Calculated properties

At the r2SCAN+rVV10 level, the Ta-Ru-Rh-Al compound TaRuRhAl [#99] shows an average DOS within approximately ±0.2 eV of the Fermi level of 0.549 states/eV per atom and an average v_F of 4.580 10⁵ m/s.

At the HSE06@PBE level, Sr2HgN2 (strontium mercury nitride) [#139] shows a calculated minimum direct band gap of 1.866 eV.